monoclinic HfO2 (P21/c), Re on Hf's site, net spin 1 μB at charge -4 and 0 μB at charge -5
functional: HISS
remark: an unsure charge correction; the host also self-traps holes; such values missed their lab check
vertical transition energy for radiative hole capture, initial charge state -5: 5.06 eV